DFT results

Within r2SCAN on HSE06 geometries, a Sn atom occupying an As lattice site in GaAs (gallium arsenide) (charge 0, spin 1/2, about C1 symmetry, nucleus: As with 4 Ga at 2.43 to 2.46 Å, 4.09 Å from the atom with the most spin) (remark: probably depends on the cell's size; sensitive to the k-mesh) is found to have a quadrupole coupling constant e²qQ/h of ⁷⁵As of 8.57 MHz and an atomic spin population (Voronoi partitioning) of 0.025 electrons.